Simulation summary

According to PBEsol, ordered CsAuI1.75Br1.25 in Cmm2 has a CsAuBr3–CsAuI3 mixing energy (I4/mmm endmembers as reference) of -0.042 meV atom⁻¹.